Calculated properties

intermetallic V₆Mo₂Mn (C2/m), (010) surface plane, 6.4-Å-thick slab / MACE-MPA-0 (machine-learned potential) / surface energy 2.59 J/m2